Computed values

Compound  System  Method  Remark  Change in adsorption energy from the clean surface (positive if weaker) [eV]
CH3CHI adsorbed on Ru(0001) precovered with 0.6 cymene per nm²  1.59 nm² cell, cymene: p-cymene  optB88-vdW//rev-vdW-DF2  the same calculation in rev-vdW-DF2 missed its lab check on clean surfaces; the clean surface's cell may differ in width  -0.06